First-principles data

| compound | symmetry | measured | theory | result |
|---|---|---|---|---|
| LiBr | P63/mmc | LiBr (Fm-3m): density = 3464 kg/m³ (298 K) | PBEsol | density 3.653 g/cm³; mean distance to the nearest neighbour 2.703 Å; lattice constant a 3.792 Å; lattice constant c 6.342 Å; shortest distance from Li to another atom 2.703 Å |
| BaLaSn2O6 | R32 | - | PBE | density 6.685 g/cm³; mean distance to the nearest neighbour 2.237 Å; lattice constant a 6.002 Å; lattice constant c 14.56 Å; mean distance from the Ba site to its 3 nearest neighbours 2.672 Å |